Simulation summary

compound, case, functional, remark, result
amorphous HfO2 with 6.7×10¹⁴ OH/cm², "reaction Hf(NMe2)4 → HfC8H24N4(H)* (in which the surface's O-H bond parts, with what it took from the surface in brackets; Hf(NMe2)4 = tetrakis(dimethylamido)hafnium) at a full inhibitor layer of 1,2-ethanedithiol (bound by ethanedithiol + OH* → C2H5S2* + H2O; 3.3 per nm²), less one molecule per cell,, 1.19 nm² cell", optB88-vdW//r2SCAN+rVV10, "not checked against measurements; from a constrained structure, not a true saddle; one patch of a glass that a learned potential made", saddle-point energy relative to the isolated reactants -1.47 eV
amorphous SiO2 with 4.1 OH per nm², "reaction O-[C3H9Si]* + CoCp(CO)2 → O-Co(CO)2* + [C3H9Si]C5H5 (CoCp(CO)2 = dicarbonyl(cyclopentadienyl)cobalt) at a full inhibitor layer of (dimethylamino)trimethylsilane (bound by SiMe3(NMe2) + H* → SiC3H9* + C2H7N; 2.8 per nm²), less one molecule per cell,, 1.45 nm² cell, gas at 10 Pa", transition-state theory on rev-vdW-DF2//r2SCAN+rVV10, "not checked against measurements; from a constrained structure, not a true saddle; one patch of a glass that a learned potential made; the final products' energy is unknown; the slab has a lower form; with estimated vibrations", "log₁₀ of the net reaction rate per surface site (s⁻¹) at 150 °C, side reactions ignored -43.4; log₁₀ of the net reaction rate per surface site (s⁻¹) at 250 °C, side reactions ignored -35.2; log₁₀ of the net reaction rate per surface site (s⁻¹) at 350 °C, side reactions ignored -29.6"
clean TiN (100) facet, "reaction C2H5* → C2H4 + H* at a full inhibitor layer of iodoethane (bound by EtI → C2H5* + I*; 1.7 per nm²), 1.78 nm² cell", transition-state theory on r2SCAN+rVV10, this method missed its lab check on layers' densities and losses; the loss may only thin the layer, "log₁₀ of the net reaction rate per surface site (s⁻¹) at 150 °C, side reactions ignored -2.4; log₁₀ of the net reaction rate per surface site (s⁻¹) at 250 °C, side reactions ignored 1.0; log₁₀ of the net reaction rate per surface site (s⁻¹) at 350 °C, side reactions ignored 3.1; log₁₀ of the net reaction rate per surface site (s⁻¹) at 450 °C, side reactions ignored 4.5"